Calculations on initially bare Cu2O(111), after replacing 7.3 O per nm² by 2 Cl each (1.24 nm² cell) with r2SCAN+rVV10 (remark: a rebuilt layer, which a real surface needn't reach) yield an Ev of the slab's upper half relative to E_vac of -5.86 eV and a lowest unoccupied eigenvalue of the upper half of the slab, aligned to the vacuum level of -5.59 eV. Calculations on TiO2-ended tetragonal SrTiO3(001) after HF adsorption at 7.4 per nm² on the bare surface (lateral cell area of 1.21 nm²) with HSE06//r2SCAN+rVV10 (remark: a rebuilt layer, which a real surface needn't reach) yield an Ev of the slab's upper half relative to E_vac of -7.19 eV and a lowest unoccupied eigenvalue of the upper half of the slab, aligned to the vacuum level of -3.65 eV. With r2SCAN+rVV10, we obtain for HF-covered 4H-SiC(11-20) (14.9 HF per nm², starting from the bare surface) (lateral cell area of 1.07 nm²) (remark: a rebuilt layer, which a real surface needn't reach; this method missed its lab check on level shifts) an Ev of the slab's upper half relative to E_vac of -6.90 eV and a lowest unoccupied eigenvalue of the upper half of the slab, aligned to the vacuum level of -3.42 eV. With HSE06//r2SCAN+rVV10, we obtain for initially clean monoclinic WO3(001) with 2.8 O atoms per nm² replaced by S (lateral cell area of 1.08 nm²) an Ev of the slab's upper half relative to E_vac of -7.96 eV and a lowest unoccupied eigenvalue of the upper half of the slab, aligned to the vacuum level of -6.03 eV. With HSE06//r2SCAN+rVV10, we obtain for the surface of amorphous Al2O3, initially clean, on which O atoms at an areal density of 0.9 nm⁻² have each been replaced with 2 Br (lateral cell area of 1.11 nm²) (remark: a rebuilt layer, which a real surface needn't reach; one patch of a glass that a learned potential made) an Ev of the slab's upper half relative to E_vac of -7.93 eV and a lowest unoccupied eigenvalue of the upper half of the slab, aligned to the vacuum level of -3.23 eV. Calculations on F-covered Si(111) at 3.9 F atoms/nm², starting from the clean (2×2) reconstruction with adatoms and rest atoms (lateral cell area of 1.53 nm²) with r2SCAN+rVV10 (remark: this method missed its lab check on level shifts) yield an Ev of the slab's upper half relative to E_vac of -5.83 eV and a lowest unoccupied eigenvalue of the upper half of the slab, aligned to the vacuum level of -4.88 eV. Calculations on initially bare GaN(10-10), after adsorbing 4.1 Cl per nm² (0.99 nm² cell) with r2SCAN+rVV10 yield an Ev of the slab's upper half relative to E_vac of -6.77 eV and a lowest unoccupied eigenvalue of the upper half of the slab, aligned to the vacuum level of -4.73 eV. Calculations on the clean p(2×2)-reconstructed Ge(100) surface with asymmetric (buckled) dimers after uptake of 12.5 S atoms/nm² (lateral cell area of 1.28 nm²) with HSE06//r2SCAN+rVV10 (remark: a rebuilt layer, which a real surface needn't reach; r2SCAN+rVV10 missed its lab check on level shifts) yield an Ev of the slab's upper half relative to E_vac of -6.16 eV and a lowest unoccupied eigenvalue of the upper half of the slab, aligned to the vacuum level of -4.58 eV.